First-principles data

| crystal | space group | case | method | remark | electronic density of states near the Fermi level (within about 0.2 eV) [states/eV per atom] |
|---|---|---|---|---|---|
| GeSb₂Se₂Te₂ | R3̄m | - | r2SCAN+SOC | doubtful | 0.126 |
| VS₂ | P3̄m1 | two-dimensional (2D) nanosheet, 1 layer | PBE+D3(BJ) | - | 0.791 |
| Ta2MoSi6 | C222 | (001) surface, 6.5 Å film | PBE | - | 0.815 |
| TiFe | - | thin (110)-oriented layer, about 12 Å thick | PBEsol | - | 0.695 |
| Hf₂Zr₂Se₅Te₃ | Pm | two-dimensional (2D) nanosheet, 1 layer | PBE+D3(BJ) | doubtful: the k-mesh, or the interpolation on it, may be too coarse | 0.162 |
| Ru | - | thin (101̄0)-oriented layer, about 9 Å thick, with Pd for the outermost Ru | PBEsol | - | 1.211 |
| CoCuAl2 | - | (110) film, about 10 Å thick, with Sn for the outermost Al | PBEsol | - | 0.543 |
| (001)-oriented TiAl₂ surface | I4₁/amd | 18.1 Å film | PBEsol | - | 0.440 |